Within r2SCAN meta-GGA, Li4Sr3SnGeN6 (Cm) (remark: without LO-TO splitting) is found to have a highest zone-center phonon frequency of 735 cm⁻¹.